Task: estimate the r2SCAN result for Ti7B3 [P63mc].
Answer: net magnetic moment 0.00 μB per atom

Task: estimate the r2SCAN+rVV10 result for SnIn$_{2}$MgO$_{6}$ [No. 54].
Answer: net magnetic moment 0.00 μB per atom

Q: What does r2SCAN+rVV10 give for RhAg$_{2}$SiSe$_{5}$ [No. 2]?
A: The net magnetic moment is 0.00 μB per atom.

Q: What does r2SCAN+rVV10 give for MnCsAs [No. 129]?
A: The net magnetic moment is 0.00 μB per atom.

Q: What does r2SCAN give for NiMnSc$_{4}$ [No. 216]?
A: The net magnetic moment is 0.00 μB per atom.

Task: estimate the r2SCAN+rVV10 result for AgBr (silver monobromide) [No. 113].
Answer: net magnetic moment 0.00 μB per atom

Task: estimate the r2SCAN result for MoLu$_{2}$O$_{5}$ [No. 12].
Answer: net magnetic moment 0.00 μB per atom

Task: estimate the r2SCAN result for ErAgCs$_{2}$Br$_{6}$ [No. 225] (remark: 4f moments left out).
Answer: net magnetic moment 0.00 μB per atom